* ordered Sn<sub>0.25</sub>Si<sub>0.75</sub> (#115), uniaxially strained by -2.4% along [100]: GFN1-xTB (tight binding) energy relative to the unstrained cell 3.888 meV/atom, uniaxial stress, positive in tension -2.237 GPa
* In (#139), uniaxially strained by +1.2% along [100]: MACE-MPA-0 (machine-learned potential) (remark: doubtful) energy relative to the unstrained cell 0.096 meV/atom, uniaxial stress, positive in tension 0.094 GPa